Simulation summary

| formula | space group | theory | remark | magnetization M [μ_B/atom] |
|---|---|---|---|---|
| HfGaSb | P4/nmm | r2SCAN+rVV10 | - | 0.0 |
| MnH4P2O6 | C2/c, no. 15 | r2SCAN+U+rVV10 | - | 0.0 |
| Hf2MnHg2 intermetallic | I4/mmm, no. 139 | r²SCAN | - | 0.0 |
| ZrSiO | P4/nmm, no. 129 | GGA-PBEsol | - | 0.0 |
| stannic selenide | P4_2/nmc, no. 137 | r2SCAN+rVV10 | - | 0.0 |
| CsRb3V4F12 (cesium rubidium vanadium fluoride) | Im-3m, no. 229 | r2SCAN+U | - | 0.0 |
| CuHf3S6 (copper hafnium sulfide) | P31m, no. 157 | GGA-PBEsol | - | 0.0 |
| CuAlSi2P4 | I-4, no. 82 | HSE | - | 0.0 |
| HoAuO2 | P63/mmc | r²SCAN | 4f moments left out | 0.0 |
| Na2Sr2(O2)3 | C2/m, no. 12 | HSEsol | - | 0.0 |
| Al7Te10 (aluminum telluride) | R32, no. 155 | r2SCAN+rVV10 | - | 0.0 |
| Ca2Be2As2S | R-3m, no. 166 | r2SCAN+rVV10 | - | 0.0 |
| Mo8Si15As | P4mm, no. 99 | LDA | - | 0.0 |
| BaSrF4 (barium strontium fluoride) | P4/mmm, no. 123 | r²SCAN | - | 0.0 |
| Ni4Ga4Sn intermetallic | P4/nmm, no. 129 | r²SCAN | - | 0.0 |
| LiSrAs | Pnma | r²SCAN | - | 0.0 |
| Hg4CdTe5 (mercury cadmium telluride) | P2_1, no. 4 | r2SCAN+rVV10 | - | 0.0 |
| K2Ca4Si8O21 | P-1 | r²SCAN | - | 0.0 |
| InTh5Te4 (indium thorium telluride) | P2/m, no. 10 | r2SCAN+rVV10 | - | 0.0 |
| Cs3Bi7O9Te3 | P6_3, no. 173 | r²SCAN | - | 0.0 |
| Mn15RuN16 (manganese ruthenium nitride) | Im-3m, no. 229 | r²SCAN | - | 0.1 |
| CsHf2Zr2N5 (cesium hafnium zirconium nitride) | R-3m, no. 166 | r²SCAN | - | 0.0 |
| ZnFe2(AsO3)2(OH)2 | C2/m, no. 12 | r2SCAN+U | - | 0.0 |
| Li12Mo5O20(AsO4) | P1, no. 1 | r²SCAN | the magnetic order is undecided | 0.0 |